According to GLLB-SC, a nanosheet of Ge$_2$SeTe (in-plane uniaxial ε = +2%, ⊥ shortest lattice translation) has a directional harmonic mean hole mass ⟨1/m$_h$*⟩⁻¹ of 0.198 m_e.

According to r2SCAN+D3(BJ), wurtzite AlN (P6$_3$mc) (-2.4% [11$\bar{2}$0] uniaxial strain) has a directional harmonic mean hole mass ⟨1/m$_h$*⟩⁻¹ of 0.749 m_e.

At the GGA-PBEsol level, K$_3$B$_2$Ta$_2$NbO$_{12}$ (Amm2) (remark: doubtful) shows a directional harmonic mean hole mass ⟨1/m$_h$*⟩⁻¹ of 3.061 m_e.

According to r2SCAN meta-GGA, defect chalcopyrite Ga$_2$CdTe$_4$ (I$\bar{4}$) has a directional harmonic mean hole mass ⟨1/m$_h$*⟩⁻¹ of 0.263 m_e.

At the GGA-PBEsol level, GeHf$_2$N$_4$ (Pm) (remark: doubtful) shows a directional harmonic mean hole mass ⟨1/m$_h$*⟩⁻¹ of 2.216 m_e.

At the DFT-LDA level, Pb2SnI6 (P3m1) (+4.5% biaxial strain in the (0001) plane) shows a directional harmonic mean hole mass ⟨1/m$_h$*⟩⁻¹ of 1.435 m_e.

At the RPBE+D3 level, GeSi$_3$O$_8$ (C2/m) shows a directional harmonic mean hole mass ⟨1/m$_h$*⟩⁻¹ of 1.287 m_e.

At the GGA-PBE level, Cs$_2$CO$_3$ (P6$_3$/mcm) (lattice fixed to that of Tl$_2$CO$_3$) shows a directional harmonic mean hole mass ⟨1/m$_h$*⟩⁻¹ of 1.305 m_e.

At the GGA-PBE level, Mg$_2$GeSiO$_6$ (R3) (ε$_{biax}$ = -0.5% in the (0001) plane) shows a directional harmonic mean hole mass ⟨1/m$_h$*⟩⁻¹ of 2.103 m_e.

At the revTPSS level, a sheet of SnYSbTe4 shows a directional harmonic mean hole mass ⟨1/m$_h$*⟩⁻¹ of 0.232 m_e.

At the GGA-PBE level, TiSnPb$_2$O$_6$ (P4/mmm) shows a directional harmonic mean hole mass ⟨1/m$_h$*⟩⁻¹ of 0.480 m_e.

According to GGA-PBEsol, ZrGeSi$_2$O$_8$ (C2/m) has a directional harmonic mean hole mass ⟨1/m$_h$*⟩⁻¹ of 1.481 m_e, a polycrystalline shear modulus in the Voigt-Reuss-Hill approximation of 137.1 GPa, a modulus of elasticity (Hill average) of 348.4 GPa, an isotropic Poisson ratio (VRH) of 0.271 and a longitudinal acoustic velocity (polycrystalline average) of 9.239 km/s.

According to r2SCAN+rVV10, AlY$_2$ScO$_6$ (P$\bar{6}$m2) has a directional harmonic mean hole mass ⟨1/m$_h$*⟩⁻¹ of 1.466 m_e, a polycrystalline shear modulus in the Voigt-Reuss-Hill approximation of 79.68 GPa, a modulus of elasticity (Hill average) of 207.9 GPa, an elastic stiffness constant C$_{11}$ of 265.4 GPa and an elastic stiffness constant C$_{12}$ of 136.3 GPa.

At the PW91 level, B$_2$CS (R3m) (at p = 4.5 GPa) shows a directional harmonic mean hole mass ⟨1/m$_h$*⟩⁻¹ of 0.428 m_e.

According to GLLB-SC, GaBN$_2$ (P$\bar{6}$2m) (remark: doubtful) has a directional harmonic mean hole mass ⟨1/m$_h$*⟩⁻¹ of 1.496 m_e.

At the vdW-DF level, GeSi2N4 (P21/m) (+2% biaxial strain in the (001) plane) shows a directional harmonic mean hole mass ⟨1/m$_h$*⟩⁻¹ of 1.089 m_e.

At the GGA-PBE level, Hf2ZrSiO8 (Pmm2) (on the lattice of Hf2ZrTiO8) (remark: doubtful) shows a directional harmonic mean hole mass ⟨1/m$_h$*⟩⁻¹ of 2.140 m_e.

According to TPSS, TlScS$_2$ (P6$_3$/mmc) has a directional harmonic mean hole mass ⟨1/m$_h$*⟩⁻¹ of 0.335 m_e.

According to DFT-LDA, TaAu$_3$S$_2$Te$_2$ (Cmm2) (ε$_{biax}$ = -2.4% in the (010) plane) has a directional harmonic mean hole mass ⟨1/m$_h$*⟩⁻¹ of 0.250 m_e, a strain-induced change in total energy of 9.366 meV/atom and a mean in-plane stress (negative in compression) of -2.446 GPa.

According to GLLB-SC, Zn$_2$STe (R3m) has a directional harmonic mean hole mass ⟨1/m$_h$*⟩⁻¹ of 0.253 m_e.

At the DFT-LDA level, ZnCd$_3$S$_3$Se (Pm) (+2.25% strain along the [010] axis, no transverse cell relaxation) shows a directional harmonic mean hole mass ⟨1/m$_h$*⟩⁻¹ of 0.340 m_e, a strain-induced change in total energy of 3.591 meV/atom and a tension-positive uniaxial stress of 2.186 GPa.

According to vdW-DF, Zr$_2$LaKO$_6$ (P4/mmm) (remark: doubtful) has a directional harmonic mean hole mass ⟨1/m$_h$*⟩⁻¹ of 1.666 m_e.

At the GGA-PBE level, TiGeSi$_2$N$_4$O$_2$ (P1) (+2% strain along the [010] axis, no transverse cell relaxation) shows a directional harmonic mean hole mass ⟨1/m$_h$*⟩⁻¹ of 2.340 m_e, a strain-induced change in total energy of 3.169 meV/atom and a tension-positive uniaxial stress of 3.978 GPa.

At the rVV10 level, InB2N2P (Cm) shows a directional harmonic mean hole mass ⟨1/m$_h$*⟩⁻¹ of 1.093 m_e.

At the r2SCAN meta-GGA level, double perovskite BiNaCs$_2$I$_6$ (ε$_{biax}$ = +1.5% in the (111) plane) (remark: doubtful) shows a directional harmonic mean hole mass ⟨1/m$_h$*⟩⁻¹ of 1.032 m_e.

According to GGA-PBEsol, MoMgO$_4$ (I4$_1$/amd) has a directional harmonic mean hole mass ⟨1/m$_h$*⟩⁻¹ of 3.774 m_e.

At the r2SCAN+D3(BJ) level, AgHgAsO3 (Cc) (remark: doubtful) shows a directional harmonic mean hole mass ⟨1/m$_h$*⟩⁻¹ of 2.704 m_e.

According to GGA-PBEsol, ZnCdMg$_4$O$_6$ (P2/m) has a directional harmonic mean hole mass ⟨1/m$_h$*⟩⁻¹ of 1.060 m_e.

According to GLLB-SC, Al2Ga2P3As (Pm) has a directional harmonic mean hole mass ⟨1/m$_h$*⟩⁻¹ of 0.349 m_e.

At the DFT-LDA level, rock-salt KBr (Fm$\bar{3}$m) shows a directional harmonic mean hole mass ⟨1/m$_h$*⟩⁻¹ of 1.070 m_e.

At the GGA-PBEsol level, ZnSnPAs (I212121) (remark: doubtful: the gap is so narrow that the bands may be inverted) shows a directional harmonic mean hole mass ⟨1/m$_h$*⟩⁻¹ of 0.046 m_e.

According to vdW-DF, MoW$_3$Se$_8$ (Pmm2) (ε$_{biax}$ = +0.75% in the (010) plane) has a directional harmonic mean hole mass ⟨1/m$_h$*⟩⁻¹ of 0.790 m_e.